formula, case, functional, remark, areal density of contacts from the film's Hf to the electrode's Ru [per nm²], shortest length of contacts from the film's Hf to the electrode's Ru [Å], mean length of contacts from the film's Hf to the electrode's Ru [Å]
orthorhombic (Pca2_1) Hf0.5Zr0.5O2(111) ferroelectric capacitor with Ru(0001) electrodes at zero bias, "6 cation planes thick, ordered alloy, hcp Ru strained to fit the film, abrupt single-domain model, polarization counted from cubic fluorite, with Sr in place of all the outermost cations and 1 O removed for each outermost cation at its top interface, polarized away from the top interface, polarity named as it started, at the interface that the polarization points toward", r2SCAN+rVV10, "not checked against measurements; the film didn't stay uniform, so its phase and any polarization are only the starting ones", 13.3, 3.02, 3.33
ferroelectric Pca2_1 Hf0.5Zr0.5O2(001) film sandwiched between O-terminated RuO2(100) electrodes under short-circuit conditions, "8 cation planes thick, ordered alloy, rutile RuO2 strained to fit the film, abrupt single-domain model, polarization counted from cubic fluorite, with 1/2 O added and 1/2 H added for each outermost cation at its top interface, polarized toward the top interface, at the interface that the polarization points toward", r2SCAN+rVV10, not checked against measurements; the film reconstructed here, 5.0, 3.22, 3.31